Calculated properties

Calculations on the reaction C6H5S* + H2O → PhSH + OH* at a full inhibitor layer of benzenethiol (bound by PhSH + OH* → C6H5S* + H2O; 4.2 per nm²) on amorphous HfO2 with 6.7 OH per nm² (1.19 nm² cell, gas at 10 Pa) with transition-state theory on HSE06-D3(BJ)//r²SCAN+rVV10 (remark: r2SCAN+rVV10 missed its lab check on layers' densities and losses; a higher saddle may lie on the way; an unconfirmed saddle; one patch of a glass that a learned potential made; the loss may only thin the layer; the top comes before the co-reactant splits; with estimated vibrations) yield a log10 of the net turnover frequency in s⁻¹ at 150 °C, neglecting competing reactions of -2.0, a log10 of the net turnover frequency in s⁻¹ at 250 °C, neglecting competing reactions of -1.0, a log10 of the net turnover frequency in s⁻¹ at 350 °C, neglecting competing reactions of -0.3 and a log10 of the net turnover frequency in s⁻¹ at 450 °C, neglecting competing reactions of 0.3. With rev-vdW-DF2, we obtain for Al(CH3)3 adsorbed on Al-terminated θ-CuAl2(001) precovered with 15.7 Al per nm² (1.46 nm² cell) (remark: this method missed its lab check on clean surfaces; the surface itself rearranges; an adsorbed state may be short-lived) an adsorbate binding energy (negative = attractive) of -0.92 eV and a shift in adsorption energy vs. the clean surface (positive if weaker) of 0.07 eV. With r²SCAN, we obtain for an O atom (of a hydroxyl; neighbours Zn at 1.98 Å (which has 4 O), In at 2.28 Å (5 O); H at 0.987 Å; 0.99 Å from the defect) at interstitial H (charge +1; as a hydroxyl; nearest metals Zn at 2.3 Å, In at 2.7 Å, Zn at 2.7 Å, Zn at 2.8 Å and In at 2.8 Å) in amorphous In-Zn oxide (In:Zn = 1:3) (remark: such values missed their lab check; a learned potential made the glass) a ¹⁷O NMR quadrupolar coupling parameter C_Q of -4.86 MHz and a quadrupole asymmetry parameter η of 0.31. With ωB97M-V/C-PCM//B3LYP-D4 with no outer waters and a literature proton hydration energy, we obtain for the aqueous half-reaction [Cu(CO3)(H2O)4] + e⁻ ⇌ [Cu(CO3)(H2O)2]⁻ + 2 H2O (ligand, in any protonation state: carbonate) (remark: the same calculation in ωB97M-V/SMD missed its lab check) a standard half-cell reduction potential versus SHE of 0.06 V.